Relaxed structures from a DFT study of these cases:
- the Mn-N pair (Mn on Ir's site and interstitial N) in Ir (Fm-3m); 108-site supercell
- Mn on Ir's site in Ir (Fm-3m); 108-site supercell
- interstitial N in Ir (Fm-3m); 108-site supercell

They can include metastable forms, forms that only their symmetry keeps from distorting, and reference structures, such as a clean host or a free molecule. Many lattices were held, and may come from another functional. Learned potentials proposed many of the starting structures, and made any amorphous part.

A supercell with Mn in place of Ir and interstitial N (107 Ir, 1 Mn and 1 N atoms, net moment 2 μB), relaxed in r2SCAN:
109
Lattice="0 -11.5579 0 -11.5579 0 0 0 0 -11.5579" pbc="T T T"
Mn -0.131 -9.763 -9.763
Ir -9.517 -7.591 -9.769
Ir -7.698 -9.64 -9.64
Ir -3.85 -9.634 -9.634
Ir -5.775 -7.708 -9.634
Ir -1.935 -7.715 -9.641
Ir -7.677 -5.751 -9.634
Ir -3.859 -5.77 -9.633
Ir -0.008 -5.771 -9.64
Ir -9.634 -3.849 -9.634
Ir -5.768 -3.842 -9.634
Ir -1.933 -3.85 -9.633
Ir -7.697 -1.933 -9.633
Ir -3.861 -1.934 -9.633
Ir -0.003 -1.923 -9.634
Ir -9.641 -0.009 -9.641
Ir -5.776 -0.007 -9.633
Ir -1.941 -0.015 -9.636
N -10.651 -8.724 -8.724
Ir -5.775 -9.634 -7.708
Ir -1.935 -9.641 -7.715
Ir -7.696 -7.703 -7.703
Ir -3.855 -7.705 -7.705
Ir -9.629 -5.77 -7.703
Ir -5.78 -5.777 -7.707
Ir -1.956 -5.752 -7.705
Ir -7.703 -3.854 -7.707
Ir -3.859 -3.849 -7.702
Ir -0.002 -3.849 -7.708
Ir -9.631 -1.929 -7.705
Ir -5.776 -1.933 -7.702
Ir -1.93 -1.927 -7.705
Ir -7.679 -0.03 -7.705
Ir -3.853 -0.004 -7.705
Ir -0.009 -0.009 -7.715
Ir -9.517 -9.769 -7.591
Ir -0.137 -7.591 -7.591
Ir -7.677 -9.634 -5.751
Ir -3.859 -9.633 -5.77
Ir -0.008 -9.64 -5.771
Ir -9.629 -7.703 -5.77
Ir -5.78 -7.707 -5.777
Ir -1.956 -7.705 -5.752
Ir -7.705 -5.779 -5.779
Ir -3.862 -5.777 -5.777
Ir -0.002 -5.751 -5.751
Ir -9.634 -3.854 -5.777
Ir -5.78 -3.853 -5.779
Ir -1.931 -3.847 -5.775
Ir -7.703 -1.936 -5.777
Ir -3.854 -1.927 -5.783
Ir -0.001 -1.933 -5.77
Ir -9.631 -0.03 -5.752
Ir -5.773 -0.005 -5.775
Ir -1.928 -0.001 -5.78
Ir -7.703 -7.707 -3.854
Ir -9.634 -5.777 -3.854
Ir -5.78 -5.779 -3.853
Ir -7.706 -3.853 -3.853
Ir -3.856 -3.851 -3.851
Ir -5.778 -1.93 -3.851
Ir -1.93 -1.929 -3.853
Ir -3.855 -0.004 -3.853
Ir -9.634 -9.634 -3.849
Ir -5.768 -9.634 -3.842
Ir -1.933 -9.633 -3.85
Ir -3.859 -7.702 -3.849
Ir -0.002 -7.708 -3.849
Ir -1.931 -5.775 -3.847
Ir -0.002 -3.842 -3.842
Ir -9.628 -1.933 -3.849
Ir -7.701 -0.005 -3.847
Ir -0.002 -0.007 -3.85
Ir -7.697 -9.633 -1.933
Ir -3.861 -9.633 -1.934
Ir -0.003 -9.634 -1.923
Ir -9.631 -7.705 -1.929
Ir -5.776 -7.702 -1.933
Ir -1.93 -7.705 -1.927
Ir -7.703 -5.777 -1.936
Ir -3.854 -5.783 -1.927
Ir -0.001 -5.77 -1.933
Ir -5.778 -3.851 -1.93
Ir -1.93 -3.853 -1.929
Ir -9.628 -3.849 -1.933
Ir -7.709 -1.927 -1.927
Ir -3.854 -1.928 -1.928
Ir -0.001 -1.934 -1.934
Ir -9.631 -0.004 -1.927
Ir -5.779 -0.004 -1.929
Ir -1.93 -0.004 -1.93
Ir -9.641 -9.641 -0.009
Ir -5.776 -9.633 -0.007
Ir -1.941 -9.636 -0.015
Ir -7.679 -7.705 -0.03
Ir -3.853 -7.705 -0.004
Ir -0.009 -7.715 -0.009
Ir -9.631 -5.752 -0.03
Ir -5.773 -5.775 -0.005
Ir -1.928 -5.78 -0.001
Ir -3.855 -3.853 -0.004
Ir -7.701 -3.847 -0.005
Ir -0.002 -3.85 -0.007
Ir -9.631 -1.927 -0.004
Ir -5.779 -1.929 -0.004
Ir -1.93 -1.93 -0.004
Ir -7.706 -0.001 -0.001
Ir -3.856 -0.004 -0.004
Ir -0.005 -0.015 -0.015

A supercell with Mn in place of Ir and interstitial N (107 Ir, 1 Mn and 1 N atoms, net moment 2 μB), relaxed in r2SCAN:
109
Lattice="0 -11.5579 0 -11.5579 0 0 0 0 -11.5579" pbc="T T T"
Ir -1.92 -9.632 -11.555
Ir -0.002 -7.711 -11.553
Ir -7.569 -9.49 -9.773
Ir -9.778 -0.13 -9.765
Ir -1.926 -11.551 -9.634
Ir -3.842 -9.631 -9.632
Mn -0.019 -9.624 -9.64
Ir -9.642 -7.697 -9.636
Ir -5.743 -7.67 -9.633
Ir -1.92 -7.708 -9.631
Ir -7.702 -5.772 -9.632
Ir -3.851 -5.768 -9.635
Ir -0.006 -5.783 -9.633
Ir -9.634 -3.857 -9.632
Ir -5.772 -3.857 -9.632
Ir -1.933 -3.861 -9.635
Ir -0.035 -1.952 -9.632
Ir -7.695 -1.945 -9.635
Ir -3.853 -1.936 -9.632
Ir -5.766 -0.003 -9.635
N -8.667 -10.592 -8.672
Ir -5.766 -9.628 -7.703
Ir -1.926 -9.629 -7.712
Ir -7.705 -7.695 -7.701
Ir -3.848 -7.699 -7.706
Ir -0.035 -7.675 -7.706
Ir -9.633 -5.777 -7.703
Ir -5.774 -5.777 -7.704
Ir -1.933 -5.774 -7.704
Ir -7.704 -3.857 -7.703
Ir -3.846 -3.86 -7.701
Ir -0.005 -3.856 -7.706
Ir -5.746 -1.96 -7.702
Ir -9.635 -1.936 -7.703
Ir -1.93 -1.931 -7.705
Ir -3.846 -0.002 -7.703
Ir -0.015 0.001 -7.706
Ir -9.778 -9.498 -7.575
Ir -7.568 -0.137 -7.568
Ir -7.695 -9.628 -5.761
Ir -3.853 -9.631 -5.77
Ir -0.035 -9.631 -5.753
Ir -5.778 -7.704 -5.778
Ir -1.936 -7.7 -5.776
Ir -7.706 -5.778 -5.775
Ir -3.851 -5.779 -5.78
Ir -0.005 -5.766 -5.77
Ir -9.63 -3.856 -5.774
Ir -5.774 -3.861 -5.774
Ir -1.928 -3.853 -5.778
Ir -3.843 -1.93 -5.775
Ir 0 -1.93 -5.775
Ir -9.635 -0.003 -5.769
Ir -1.93 0 -5.774
Ir -9.634 -7.674 -5.749
Ir -7.705 -1.961 -5.744
Ir -5.746 -0.003 -5.745
Ir -7.705 -7.699 -3.851
Ir -3.853 -7.703 -3.852
Ir -5.779 -5.778 -3.852
Ir -1.931 -5.775 -3.85
Ir -3.851 -3.855 -3.85
Ir 0.001 -3.853 -3.852
Ir -1.928 -1.927 -3.852
Ir -9.634 -9.631 -3.848
Ir -5.772 -9.631 -3.848
Ir -1.933 -9.628 -3.845
Ir -0.005 -7.7 -3.844
Ir -9.632 -5.772 -3.847
Ir -7.702 -3.86 -3.846
Ir -9.63 -1.932 -3.85
Ir -5.774 -1.931 -3.844
Ir -7.704 -0.002 -3.848
Ir -3.846 -0.004 -3.846
Ir -0.005 0.001 -3.85
Ir -7.702 -9.631 -1.933
Ir -3.851 -9.628 -1.937
Ir -0.006 -9.63 -1.922
Ir -9.633 -7.699 -1.928
Ir -5.775 -7.698 -1.935
Ir -1.928 -7.705 -1.925
Ir -7.704 -5.773 -1.933
Ir -3.848 -5.777 -1.928
Ir -0.001 -5.775 -1.93
Ir -9.632 -3.858 -1.933
Ir -5.779 -3.854 -1.927
Ir -1.931 -3.855 -1.93
Ir -7.706 -1.931 -1.928
Ir -3.851 -1.925 -1.926
Ir -0.005 -1.935 -1.939
Ir -9.633 -0.002 -1.928
Ir -5.774 -0.002 -1.929
Ir -1.933 -0.002 -1.931
Ir -0.035 -11.557 -0.031
Ir -9.642 -9.627 -0.008
Ir -5.743 -9.631 -0.035
Ir -7.708 -7.67 -0.035
Ir -3.842 -7.701 -0.005
Ir -9.633 -5.777 -0.006
Ir -5.775 -5.77 -0.007
Ir -1.928 -5.78 0
Ir -7.705 -3.855 -0.006
Ir -3.853 -3.854 -0.003
Ir -0.005 -3.861 -0.005
Ir -9.634 -1.957 -0.031
Ir -5.778 -1.927 -0.002
Ir -1.936 -1.93 -0.005
Ir -7.705 -0.004 -0.01
Ir -3.848 0.001 -0.006

A supercell with Mn in place of Ir and interstitial N (107 Ir, 1 Mn and 1 N atoms, net moment 1.8 μB), relaxed in r2SCAN:
109
Lattice="0 -11.5579 0 -11.5579 0 0 0 0 -11.5579" pbc="T T T"
Ir -11.542 -11.544 -11.555
Ir -5.813 -9.599 -11.556
Ir -1.912 -9.615 -11.555
Ir -11.525 -3.887 -11.556
N -2.869 -0.943 -10.583
Ir -5.792 -11.553 -9.628
Ir -9.636 -11.548 -9.63
Mn -11.517 -9.59 -9.637
Ir -7.716 -9.626 -9.631
Ir -3.844 -9.62 -9.628
Ir -9.642 -7.715 -9.63
Ir -5.786 -7.703 -9.632
Ir -1.916 -7.709 -9.63
Ir -11.552 -5.79 -9.631
Ir -7.715 -5.789 -9.63
Ir -3.858 -5.78 -9.631
Ir -9.629 -3.859 -9.632
Ir -5.816 -3.89 -9.634
Ir -1.922 -3.865 -9.628
Ir -11.546 -1.918 -9.628
Ir -7.706 -1.931 -9.631
Ir -1.752 -11.384 -9.493
Ir -3.982 -2.056 -9.497
Ir -3.855 -11.557 -7.692
Ir -9.634 -9.63 -7.706
Ir -5.779 -9.63 -7.707
Ir -1.925 -9.591 -7.667
Ir -11.557 -7.708 -7.706
Ir -7.709 -7.706 -7.705
Ir -3.852 -7.702 -7.7
Ir -9.632 -5.783 -7.705
Ir -5.785 -5.786 -7.7
Ir -1.926 -5.783 -7.701
Ir -11.557 -3.853 -7.707
Ir -7.713 -3.858 -7.7
Ir -3.856 -3.884 -7.674
Ir -9.628 -1.926 -7.7
Ir -5.811 -1.93 -7.674
Ir -1.925 -1.929 -7.692
Ir -11.518 0.001 -7.667
Ir -7.709 0 -7.701
Ir -9.622 -11.556 -5.772
Ir -11.553 -9.627 -5.773
Ir -7.703 -9.632 -5.776
Ir -3.856 -9.626 -5.774
Ir -9.629 -7.703 -5.778
Ir -5.78 -7.703 -5.779
Ir -1.924 -7.696 -5.772
Ir -7.709 -5.783 -5.779
Ir -3.854 -5.784 -5.774
Ir 0 -5.776 -5.776
Ir -9.629 -3.853 -5.779
Ir -5.784 -3.857 -5.771
Ir -1.927 -3.856 -5.777
Ir -11.552 -1.929 -5.774
Ir -7.711 -1.928 -5.774
Ir -3.854 -1.927 -5.776
Ir -5.782 -0.001 -5.777
Ir -1.926 0 -5.775
Ir -9.63 -9.631 -3.853
Ir -5.785 -9.627 -3.862
Ir -1.926 -9.626 -3.854
Ir -7.706 -7.7 -3.857
Ir -3.857 -7.696 -3.858
Ir 0.001 -7.703 -3.853
Ir -9.627 -5.78 -3.857
Ir -5.779 -5.779 -3.854
Ir -1.926 -5.783 -3.861
Ir -11.553 -3.859 -3.862
Ir -7.705 -3.853 -3.854
Ir -3.853 -3.858 -3.855
Ir -9.622 -1.931 -3.858
Ir -5.784 -1.927 -3.855
Ir -1.926 -1.928 -3.857
Ir -11.552 0.001 -3.854
Ir -7.709 0 -3.861
Ir -3.854 0 -3.857
Ir -3.857 -9.598 -1.963
Ir -1.927 -3.884 -1.96
Ir -11.525 -1.931 -1.963
Ir -5.81 0 -1.96
Ir -1.923 -11.554 -1.937
Ir -11.557 -9.63 -1.921
Ir -7.709 -9.627 -1.934
Ir -9.63 -7.704 -1.924
Ir -5.784 -7.695 -1.932
Ir -1.927 -7.702 -1.931
Ir -11.553 -5.783 -1.934
Ir -7.707 -5.781 -1.926
Ir -3.851 -5.782 -1.931
Ir -9.621 -3.857 -1.932
Ir -5.78 -3.853 -1.927
Ir -7.708 -1.925 -1.931
Ir -3.855 -1.929 -1.938
Ir -9.629 0 -1.931
Ir -3.985 -11.42 -0.134
Ir -1.788 -2.059 -0.134
Ir -9.633 -9.63 0.001
Ir -11.556 -7.707 0.001
Ir -7.714 -7.7 -0.003
Ir -3.853 -7.702 -0.001
Ir -9.627 -5.788 -0.003
Ir -5.785 -5.781 -0.003
Ir -1.926 -5.785 0
Ir -7.707 -3.859 -0.003
Ir -3.858 -3.864 -0.005
Ir -9.628 -1.927 -0.001
Ir -5.791 -1.932 -0.005
Ir -7.711 0 0
